With DFT (LDA), we obtain for a two-dimensional (2D) nanosheet of PbSb2Te4 (space group R-3m) (1-layer) (remark: doubtful: it includes the strain energy of another functional's geometry) a formation energy per atom of -0.12 eV atom⁻¹.
With PW91, we obtain for Pb2ZrTiO6 (space group P4mm) a formation energy per atom of -2.49 eV atom⁻¹.
Experiment gives Sc2O3 (C-type (bcc), Ia-3) a formation enthalpy of -1909 kJ/mol (298.15 K). Calculations on Sc2O3 (space group C2/m) with MACE-MPA-0 (machine-learned potential) yield a formation energy per atom of -3.63 eV atom⁻¹.
With DFT-PBEsol, we obtain for a two-dimensional (2D) nanosheet of WMoTe4 (space group Cm) (1-layer) (remark: doubtful: it includes the strain energy of another functional's geometry) a formation energy per atom of -0.12 eV atom⁻¹.
With PW91, we obtain for CaMg3F8 (space group Pm-3m) a formation energy per atom of -3.55 eV atom⁻¹.
With DFT-r2SCAN, we obtain for Nb2Cd3Sb3P (space group R3m) a formation energy per atom of 0.11 eV atom⁻¹.
With DFT-r2SCAN, we obtain for HfZr2AlC4 (space group Pmmm) a formation energy per atom of -0.60 eV atom⁻¹.
Calculations on SnGeO4 (space group Pmn2_1) with DFT-PBEsol yield a formation energy per atom of -1.74 eV atom⁻¹.
With DFT-PBE, we obtain for Hf2TaNb2N5 (space group Imm2) a formation energy per atom of -1.30 eV atom⁻¹.
Calculations on Zr2CN (space group R-3m) with DFT-PBEsol yield a formation energy per atom of -1.48 eV atom⁻¹.
With PET-MAD-S 1.6 (machine-learned potential), we obtain for Ge3Si5 (space group Cm) a formation energy per atom of 0.12 eV atom⁻¹.
Calculations on TaMo2SnS8 (space group P-6m2) with PBE+D3(BJ) yield a formation energy per atom of -0.80 eV atom⁻¹.
Calculations on MgZn2Si3N6 (space group Cm) with rev-vdW-DF2 (remark: doubtful: it includes the strain energy of another functional's geometry) yield a formation energy per atom of -0.74 eV atom⁻¹.
Calculations on a two-dimensional (2D) nanosheet of TaMo3Se8 (space group Cm) (1-layer) with vdW-DF-C09 (remark: doubtful: it includes the strain energy of another functional's geometry) yield a formation energy per atom of -0.59 eV atom⁻¹.
With PBE+D3(BJ), we obtain for a two-dimensional (2D) nanosheet of PdTaNbS6 (space group Cm) (1-layer) a formation energy per atom of -0.84 eV atom⁻¹.
With PET-OMat-S+D3(BJ) (machine-learned potential), we obtain for a sheet of In2TeSe (space group R3m) (1 layer) a formation energy per atom of -0.30 eV atom⁻¹.
With PET-OMat-S+D3(BJ) (machine-learned potential), we obtain for Cs2Ca2Br5Cl (space group I4/mmm) a formation energy per atom of -2.32 eV atom⁻¹.
With DFT-PBEsol, we obtain for TiSn3S4TeSe3 (space group Cm) a formation energy per atom of -0.52 eV atom⁻¹.
With DFT-PBEsol, we obtain for K4ICl3 (space group Pm-3m) a formation energy per atom of -1.85 eV atom⁻¹.
With DFT-PBEsol, we obtain for BaPbSSe (space group R3m) (remark: doubtful: it includes the strain energy of another functional's geometry) a formation energy per atom of -1.29 eV atom⁻¹.
In the lab, SiC (cubic, beta, F-43m) shows a formation enthalpy of -65.3 kJ/mol, or -0.338 eV/atom (298.15 K). With MACE-MPA-0 (machine-learned potential), we obtain for SiC (space group Pmma) a formation energy per atom of 0.16 eV atom⁻¹.
With DFT (LDA), we obtain for Fe2Pd3Pt3 (space group Fmm2) (remark: doubtful: it includes the strain energy of another functional's geometry) a formation energy per atom of -0.07 eV atom⁻¹.
Calculations on ScYAlN3 (space group P3m1) with DFT-PBE (remark: doubtful: it includes the strain energy of another functional's geometry) yield a formation energy per atom of -1.44 eV atom⁻¹.
With DFT-r2SCAN, we obtain for YSc3HfZrO10 (space group Cm) a formation energy per atom of -3.86 eV atom⁻¹.
With DFT-PBE, we obtain for PtPdSi2 (space group P2_1/m) a formation energy per atom of -0.62 eV atom⁻¹.
With RPBE, we obtain for a two-dimensional (2D) nanosheet of YBi3O4Cl4 (remark: doubtful: it includes the strain energy of another functional's geometry) a formation energy per atom of -1.57 eV atom⁻¹.
With DFT-PBEsol, we obtain for YGaAl2O6 (space group R3) a formation energy per atom of -2.87 eV atom⁻¹.
Calculations on YHf2B6 (space group R-3m) with rev-vdW-DF2 yield a formation energy per atom of -0.90 eV atom⁻¹.
Calculations on LaTaO4 (space group P2/c) with DFT (LDA) (remark: doubtful: it includes the strain energy of another functional's geometry) yield a formation energy per atom of -3.62 eV atom⁻¹.
With DFT-PBE, we obtain for In3GaN4 (space group P-43m) a formation energy per atom of -0.01 eV atom⁻¹.
With PBE+D3(BJ), we obtain for Ga5AlN6 (space group P31m) (remark: doubtful: it includes the strain energy of another functional's geometry) a formation energy per atom of -0.75 eV atom⁻¹.
With AM05, we obtain for VAlBi (space group P3_112) (remark: doubtful: it includes the strain energy of another functional's geometry) a formation energy per atom of 0.20 eV atom⁻¹.